| formula | symmetry | system | method | remark | formation energy [eV] |
|---|---|---|---|---|---|
| HfCrAl₆ | P4/mmm, No. 123 | neutral vacancy on the Cr sublattice (VCr), 32-atom cell, from the pure elements | HSE | doubtful: it includes the strain energy of another functional's geometry | 1.8 |
| Zr₆TiBi₂ | P31m, No. 157 | neutral vacancy on the Bi sublattice (VBi), 27-atom cell, from the pure elements | HSE | doubtful: it includes the strain energy of another functional's geometry | 3.7 |
| Ge₃Si₈C | Cm, No. 8 | neutral vacancy on the Ge sublattice (VGe) (next to 2 Ge and 2 Si), 36-atom cell, from the pure elements | GGA-PBEsol | - | 1.5 |
| weberite (Na₂MgAlF₇) | - | neutral vacancy on the F sublattice (VF) (next to 1 Al), 44-atom cell, from the pure elements | HSE | doubtful: it includes the strain energy of another functional's geometry | 6.9 |
| double perovskite Cs₂NaSbCl₆ | - | neutral Li in an interstitial position (Liᵢ), 30-atom cell, from the pure elements | HSE | - | -0.7 |
| Ba2CaPd3Bi4 | P-4m2 | neutral Ba vacancy, 30-atom cell, from the pure elements | r²SCAN | - | 3.8 |
| Ag₃BiTe₄ | C2/m, No. 12 | neutral vacancy on the Te sublattice (VTe) (next to 4 Ag and 2 Bi), 24-atom cell, from the pure elements | r²SCAN | - | 1.0 |
| BaPd₅Au₇ | C2, No. 5 | neutral vacancy on the Au sublattice (VAu) (next to 8 Au, 1 Ba and 5 Pd), 26-atom cell, from the pure elements | HSE | doubtful: it includes the strain energy of another functional's geometry | 0.8 |
| ScRhZn₄ | F-43m, No. 216 | neutral Rh on the Zn site (RhZn), 24-atom cell, from the pure elements | r²SCAN | - | 0.6 |
| Ga₄AlN₂As₃ | R3m, No. 160 | neutral vacancy on the As sublattice (VAs) (site 2 of 3), 30-atom cell, from the pure elements | HSE | doubtful: it includes the strain energy of another functional's geometry | 2.0 |
| PtNiAl₂ | I-4m2, No. 119 | neutral Al on the Pt site (AlPt), 36-atom cell, from the pure elements | DFT-LDA | doubtful: it includes the strain energy of another functional's geometry | 1.6 |
| Ti₂CSb | R-3m, No. 166 | neutral vacancy on the Ti sublattice (VTi), 28-atom cell, from the pure elements | SevenNet-0 (machine-learned potential) | - | 3.5 |
| Ru₃Pt₄NiAl₄ | Cm, No. 8 | neutral vacancy on the Al sublattice (VAl) (next to 4 Pt and 3 Ru), 36-atom cell, from the pure elements | HSE | doubtful: it includes the strain energy of another functional's geometry | 3.7 |
| Sr₂Zn₃InAl₄ | P-4m2, No. 115 | neutral Sr on the Al site (SrAl) (site 1 of 3), 30-atom cell, from the pure elements | r²SCAN+SOC | doubtful: it includes the strain energy of another functional's geometry | 1.8 |
| Ba₂Zr₃O₈ | C2/m, No. 12 | neutral vacancy on the Ba sublattice (VBa), 26-atom cell, from the pure elements | MS-B86bl | doubtful: it includes the strain energy of another functional's geometry | 8.9 |
| ScZn₂Ge | P4/mmm, No. 123 | neutral H in an interstitial position (Hᵢ), 32-atom cell, from the pure elements | r²SCAN | doubtful | 0.3 |